First-principles data

At the r2SCAN level, Sc$_{3}$RuGa$_{2}$ (P4/mmm, no. 123) shows a n(Ga 4p) per atom summed over filled states of 2.4 and an occupied Ga 4p band centre relative to E$_{F}$ of -2.45 eV.
At the r2SCAN level, La$_{2}$Rh$_{3}$ZnSn$_{4}$ (P$\bar{4}$m2, no. 115) shows a n(La 5d) per atom summed over filled states of 2.1, an occupied La 5d band centre relative to E$_{F}$ of -2.17 eV, a n(La 4f) per atom summed over filled states of 0.2, an occupied La 4f band centre relative to E$_{F}$ of -1.47 eV, a n(Rh 4d) per atom summed over filled states of 8.5 and an occupied Rh 4d band centre relative to E$_{F}$ of -2.20 eV.
At the r2SCAN level, Na$_{3}$U$_{2}$HfN$_{6}$ (C2/m, no. 12) shows a n(U 6d) per atom summed over filled states of 1.9, an occupied U 6d band centre relative to E$_{F}$ of -4.08 eV, a n(U 5f) per atom summed over filled states of 2.6, an occupied U 5f band centre relative to E$_{F}$ of -2.25 eV, a n(Hf 5d) per atom summed over filled states of 1.9 and an occupied Hf 5d band centre relative to E$_{F}$ of -3.66 eV.
At the r²SCAN+rVV10 level, Tl3Sr2USe6 (C2/m) shows a n(Tl 6s) per atom summed over filled states of 1.9, an occupied Tl 6s band centre relative to the VBM of -4.14 eV, a n(Tl 6p) per atom summed over filled states of 1.0, a n(U 6d) per atom summed over filled states of 2.7, a n(U 5f) per atom summed over filled states of 2.8 and an occupied U 5f band centre relative to the VBM of -0.67 eV.
At the r²SCAN+rVV10 level, BaIrAuSb$_{2}$ (P4/nmm, no. 129) shows a n(Ba 5p) per atom summed over filled states of 6.0, an occupied Ba 5p band centre relative to E$_{F}$ of -13.36 eV, a n(Ir 5d) per atom summed over filled states of 8.3, an occupied Ir 5d band centre relative to E$_{F}$ of -2.70 eV, a n(Au 5d) per atom summed over filled states of 9.7 and an occupied Au 5d band centre relative to E$_{F}$ of -4.58 eV.
At the r²SCAN+U level, Mn$_{2}$Fe$_{3}$Nb(PO$_{4}$)$_{6}$ (R3, no. 146) shows a n(Mn 3d) per atom summed over filled states of 5.1, an occupied Mn 3d band centre relative to the VBM of -2.07 eV, a n(Fe 3d) per atom summed over filled states of 5.6, an occupied Fe 3d band centre relative to the VBM of -6.05 eV, a n(Nb 4d) per atom summed over filled states of 2.5 and an occupied Nb 4d band centre relative to the VBM of -5.43 eV.
At the r2SCAN level, RhInGa (P$\bar{6}$2m, no. 189) shows a n(Rh 4d) per atom summed over filled states of 8.5, an occupied Rh 4d band centre relative to E$_{F}$ of -2.59 eV, a n(In 5s) per atom summed over filled states of 1.0, an occupied In 5s band centre relative to E$_{F}$ of -5.99 eV, a n(In 5p) per atom summed over filled states of 1.9 and an occupied In 5p band centre relative to E$_{F}$ of -3.95 eV.
At the r2SCAN level, ZrNiCuAl (F$\bar{4}$3m, no. 216) shows a n(Zr 4d) per atom summed over filled states of 3.3, an occupied Zr 4d band centre relative to E$_{F}$ of -2.60 eV, a n(Ni 3d) per atom summed over filled states of 8.9, an occupied Ni 3d band centre relative to E$_{F}$ of -1.95 eV, a n(Cu 3d) per atom summed over filled states of 9.7 and an occupied Cu 3d band centre relative to E$_{F}$ of -3.53 eV.
According to r2SCAN, MgZr$_{3}$N (Pm$\bar{3}$m, no. 221) has a n(Zr 4d) per atom summed over filled states of 3.1, an occupied Zr 4d band centre relative to E$_{F}$ of -1.92 eV, a n(N 2p) per atom summed over filled states of 4.1 and an occupied N 2p band centre relative to E$_{F}$ of -5.01 eV.
According to r²SCAN+rVV10, C$_{7}$H$_{5}$CuN$_{6}$S (P2$_{1}$/c, no. 14) has a n(Cu 3d) per atom summed over filled states of 9.7, an occupied Cu 3d band centre relative to the VBM of -1.10 eV, a n(C 2p) per atom summed over filled states of 2.3, an occupied C 2p band centre relative to the VBM of -6.49 eV, a n(N 2p) per atom summed over filled states of 3.1 and an occupied N 2p band centre relative to the VBM of -5.68 eV.
At the r2SCAN level, Ni9S8 (C222) shows a n(Ni 3d) per atom summed over filled states of 8.7, an occupied Ni 3d band centre relative to E$_{F}$ of -2.37 eV, a n(S 3p) per atom summed over filled states of 4.6 and an occupied S 3p band centre relative to E$_{F}$ of -5.23 eV.
According to r2SCAN, Sc$_{2}$Mn$_{4}$Al$_{3}$C$_{3}$ (C2/c, no. 15) has a n(C 2p) per atom summed over filled states of 3.4 and an occupied C 2p band centre relative to E$_{F}$ of -4.37 eV.
According to r²SCAN+rVV10, Al(OH)$_{2}$Br·2H$_{2}$O (C2/c, no. 15) has a n(Br 4p) per atom summed over filled states of 5.6 and an occupied Br 4p band centre relative to the VBM of -0.27 eV.
According to r²SCAN+rVV10, RbCdScCl$_{6}$ (P$\bar{3}$1c, no. 163) has a n(Rb 4p) per atom summed over filled states of 6.0, an occupied Rb 4p band centre relative to the VBM of -8.22 eV, a n(Cd 4d) per atom summed over filled states of 10, an occupied Cd 4d band centre relative to the VBM of -6.23 eV, a n(Sc 3d) per atom summed over filled states of 1.5 and a n(Cl 3p) per atom summed over filled states of 5.6.
According to r²SCAN+U, copper germanate (P$\bar{1}$, no. 2) has a n(Cu 3d) per atom summed over filled states of 9.2, an occupied Cu 3d band centre relative to the VBM of -3.14 eV, a n(Ge 4s) per atom summed over filled states of 0.5, an occupied Ge 4s band centre relative to the VBM of -7.87 eV, a n(Ge 4p) per atom summed over filled states of 1.0 and an occupied Ge 4p band centre relative to the VBM of -4.74 eV.
At the r2SCAN level, Ba$_{3}$Ga$_{3}$Si$_{2}$ (Cmcm, no. 63) shows a n(Si 3p) per atom summed over filled states of 3.4 and an occupied Si 3p band centre relative to E$_{F}$ of -2.50 eV.